{"formula": "Sn2Ge3Si7", "sg": "Cm", "case": "Ge-site Ga (next to 2 Ge and 2 Si), 1 in every 9 substituted", "xc": "optB86b-vdW", "remark": "doubtful: it includes the strain energy of another functional's geometry", "substitution energy E_sub [eV]": 0.15}
{"formula": "CoTiAs", "sg": "Pnma", "case": "Ti-site Nb, 1 in every 8 substituted", "xc": "GGA-PBEsol", "substitution energy E_sub [eV]": 0.80}
{"formula": "beta-Y2Si2O7", "sg": "C2/m", "case": "O-site Br (site 1 of 3), 1 in every 21 substituted", "xc": "LDA", "total spin moment per cell [μ_B]": 0.926, "highest spin moment of any atom [μ_B]": 0.130}
{"formula": "PtFe3", "sg": "P6_3/mmc", "case": "(0001) surface plane, slab thickness = 19.2 Å", "xc": "r²SCAN", "surface energy γ [J/m2]": 2.01}
{"formula": "ThSi2-type YSi2", "sg": "I41/amd", "case": "Zr substituting for Y, 1 in 10", "xc": "r²SCAN", "a [Å]": 3.915, "lattice parameter c [Å]": 14.82, "⟨d_NN⟩ (dopant site, 12-fold coordination) [Å]": 3.021, "change in cell volume per atom [%]": -1.298}
{"formula": "Ni3Pd2PtMnFe", "sg": "Pm", "xc": "rMS-RPBEl", "net magnetization [Bohr magnetons per atom]": 1.26}
{"formula": "LaTeO4F", "sg": "C2/m", "case": "(010) surface, 7.6 Å film", "xc": "r²SCAN", "surface energy γ [J/m2]": 0.37}
{"formula": "IrCoPbO6", "sg": "P312", "case": "neutral Cu interstitial, 27-atom cell", "xc": "r2SCAN+rVV10", "remark": "doubtful: the cells may be in different spin or electronic states, so their differences needn't come from the stated change", "electronic density of states near the Fermi level (within about 0.4 eV) [states/eV per atom]": 0.409}
{"formula": "BiSn6Ni", "sg": "C2/m", "case": "(1 1 0) surface plane, slab thickness = 17.1 Å", "xc": "HSE", "work function φ [eV]": 4.22}
{"formula": "Ag2Y2SeSTe2", "sg": "Cm", "xc": "GGA-PBEsol", "average volume per atom [Å^3/atom]": 25.4}
{"formula": "Sn4Ni2Pd", "sg": "R-3m", "case": "(0001) surface plane, slab thickness = 8.9 Å", "xc": "GGA-PBEsol", "work function φ [eV]": 3.97}
{"formula": "In2Pt9W", "sg": "P4/mmm", "case": "Pt-site Al (site 3 of 4), 1 in every 18 substituted", "xc": "r2SCAN+rVV10", "electronic density of states near the Fermi level (within about 0.4 eV) [states/eV per atom]": 0.509}